NH$_{3}$* → NH$_{2}$* + H* on Rh(111) at an hfac precoverage of 1.3 nm⁻² (1.57 nm² cell, hfac: hexafluoroacetylacetonate) was studied in harmonic transition-state theory on r²SCAN+rVV10//rev-vdW-DF2 (remark: the same calculation in rev-vdW-DF2 missed its lab check on clean surfaces' barriers; the slab's lower magnetic state isn't used), where its log10(k$_{1}$/s⁻¹), forward step, T = 200 °C equals -4.1, its log10(k$_{1}$/s⁻¹), forward step, T = 300 °C equals -1.1, its log10(k$_{1}$/s⁻¹), forward step, T = 400 °C equals 1.0 and its log10(k$_{rev}$/s⁻¹) at 300 °C, per site at unit coverages equals 1.3.